Within PBEsol on HSE06 geometries, the Zr_{Hf}–Zr_{Hf} complex in hafnium oxide (HfO2) (No. 29) (charge -1, spin 1/2, about C1 symmetry) (remark: the electron may be partly the host's own) is found to have a net spin on all the Hf atoms of 0.15 electrons, a net spin on all the O atoms of 0.32 electrons and a net spin on all the Zr atoms of 0.53 electrons.